| compound | symmetry | case | method | calculated band gap [eV] |
|---|---|---|---|---|
| rhombohedral Hg2AsI | R3m | (0001)-plane biaxial strain: +1.6% | PBEsol+D3(BJ) | 0.00 |
| tetragonal In5N3As2 | I-4m2 | - | HSE03 | 0.00 |